DFT results

r2SCAN meta-GGA predicts that Nb2Mn3Ir [C2] has a largest spin magnetic moment in an atom-centered sphere of 3.07 Bohr magnetons.